Calculated properties

| crystal | symmetry | case | theory | remark | result |
|---|---|---|---|---|---|
| Sc2Au2Zn3 | C2/m | neutral Sc-on-Zn antisite (6-fold site), 28-atom cell | r2SCAN+SOC | - | density of states within about 0.4 eV of the Fermi level 0.484 states/eV per atom |
| triclinic Ca$_9$In$_4$N | P$\bar{1}$, no. 2 | neutral point defect V$_\text{In}$, 28-atom host supercell | DFT (PBEsol) | - | density of states within about 0.4 eV of the Fermi level 0.708 states/eV per atom |
| hexagonal Cr$_2$ZnC | P6$_3$/mmc, no. 194 | neutral point defect V$_\text{Zn}$, 32-atom host supercell | DFT (r2SCAN) | - | density of states within about 0.4 eV of the Fermi level 0.758 states/eV per atom; spin polarisation near the Fermi level 25.55 % |
| tetragonal ordered Ta$_{0.5}$Nb$_{0.5}$C | P4/nmm, no. 129 | neutral point defect Nb$_\text{Ta}$, 32-atom host supercell | r2SCAN-L | - | density of states within about 0.4 eV of the Fermi level 0.346 states/eV per atom |
| cubic tetracobalt nitride (Co$_4$N) | Pm$\bar{3}$m, no. 221 | point defect Sn$_\text{Co}$ (12-fold site), on 1 of 32 sublattice sites | DFT (PBEsol) | - | density of states within about 0.4 eV of the Fermi level 1.187 states/eV per atom; spin polarisation near the Fermi level -66.59 %; net spin moment of the cell 44.75 μB; largest spin moment on one atom 1.932 μB |
| Ba3ScIr2O9 | P-3m1 | Y substituting for Ba (site 1 of 2), 1 in 6 | DFT (PBEsol) | - | density of states within about 0.4 eV of the Fermi level 0.552 states/eV per atom; spin polarisation near the Fermi level -11.74 %; net spin moment of the cell 1.817 μB; largest spin moment on one atom 0.593 μB |
| MAX-phase Mo$_2$GaC | - | - | HSEsol | - | density of states within about 0.4 eV of the Fermi level 0.434 states/eV per atom |
| monoclinic W$_5$MoIr$_5$Cu | Pm, no. 6 | - | r2SCAN+SOC | - | density of states within about 0.4 eV of the Fermi level 0.571 states/eV per atom |
| RuIr7 | Fm-3m | Pt substituting for Ir (next to 12 Ir), 1 in 28 | rev-vdW-DF2 | - | density of states within about 0.4 eV of the Fermi level 0.974 states/eV per atom |
| Cr2Ir9Ni | P4/mmm | neutral Ni-on-Cr antisite, 48-atom cell | SOGGA11 | - | density of states within about 0.4 eV of the Fermi level 1.057 states/eV per atom; spin polarisation near the Fermi level 5.78 %; net spin moment of the cell 1.855 μB; largest spin moment on one atom 0.986 μB |
| orthorhombic Ti$_2$Ru$_3$RhAl$_2$ | Pmm2, no. 25 | neutral point defect V$_\text{Ru}$ (next to 2 Al and 6 Ti), 32-atom host supercell | r2SCAN+rVV10 | - | density of states within about 0.4 eV of the Fermi level 0.376 states/eV per atom |
| tetragonal ordered Zr$_2$Ga$_{0.5}$Al$_{0.5}$ | P4/mcc, no. 124 | point defect Zn$_\text{Ga}$, on 1 of 4 sublattice sites | DFT (r2SCAN) | - | density of states within about 0.4 eV of the Fermi level 1.114 states/eV per atom |
| La6RhCo | R-3 | Ni substituting for Rh, 1 in 4 | DFT (r2SCAN) | - | density of states within about 0.4 eV of the Fermi level 1.113 states/eV per atom |
| tetragonal Y$_3$TaPt$_{12}$ | P4/mmm, no. 123 | neutral point defect Pt$_\text{Y}$ (site 2 of 2), 32-atom host supercell | AM05 | - | density of states within about 0.4 eV of the Fermi level 0.647 states/eV per atom |
| tetragonal Ca$_2$Ru$_3$CoGe$_4$ | P$\bar{4}$m2, no. 115 | neutral point defect Co$_\text{Ru}$ (site 2 of 3), 30-atom host supercell | SG4 | - | density of states within about 0.4 eV of the Fermi level 0.573 states/eV per atom |
| monoclinic Sc$_5$MoN$_6$ | C2/m, no. 12 | point defect O$_\text{N}$ (site 2 of 2), on 1 of 18 sublattice sites | hybrid DFT (HSE06) | doubtful: the cells may differ in a second way, such as a distortion that only some of them made, so their differences needn't come from the stated change | density of states within about 0.4 eV of the Fermi level 0.192 states/eV per atom |
| TaSiC2 | P-4m2 | Nb substituting for Ta, 1 in 8 | DFT (r2SCAN) | - | density of states within about 0.4 eV of the Fermi level 0.259 states/eV per atom |
| ScNi5Al4 | P4/mmm | Ag substituting for Ni (14-fold site), 1 in 20 | rev-vdW-DF2 | - | density of states within about 0.4 eV of the Fermi level 0.490 states/eV per atom |
| rhombohedral Y$_3$ZrO | R$\bar{3}$m, no. 166 | point defect W$_\text{Zr}$, on 1 of 7 sublattice sites | r2SCAN+D3(BJ)-ATM | - | density of states within about 0.4 eV of the Fermi level 1.082 states/eV per atom |
| rhombohedral Ag$_3$Cu$_4$ | R3, no. 146 | point defect Li$_\text{Cu}$ (site 1 of 2), dopant: Li, 25% | LDA+SOC | - | density of states within about 0.4 eV of the Fermi level 0.280 states/eV per atom |
| orthorhombic tungsten triselenide (WSe$_3$) | Cmcm, no. 63 | - | GFN1-xTB (tight binding) | - | density of states within about 0.4 eV of the Fermi level 0.382 states/eV per atom; highest zone-centre vibration of the computed cell 383.8 cm⁻¹ |
| A-site-ordered perovskite NaCu$_3$V$_4$O$_{12}$ | - | point defect Ni$_\text{Cu}$, on 1 of 6 sublattice sites | DFT (r2SCAN) | - | density of states within about 0.4 eV of the Fermi level 0.267 states/eV per atom; spin polarisation near the Fermi level 81.64 %; net spin moment of the cell 3 μB; largest spin moment on one atom 1.493 μB |
| D022 TiAl3 | I4/mmm | Ru substituting for Al (site 2 of 2), 1 in 27 | optPBE-vdW | - | density of states within about 0.4 eV of the Fermi level 0.519 states/eV per atom |
| monoclinic LaY$_2$Ni$_4$Zn$_2$ | C2/m, no. 12 | point defect Gd$_\text{La}$, on 1 of 4 sublattice sites | DFT (r2SCAN) | - | density of states within about 0.4 eV of the Fermi level 0.652 states/eV per atom; spin polarisation near the Fermi level 1.89 %; net spin moment of the cell 7.378 μB; largest spin moment on one atom 7.108 μB |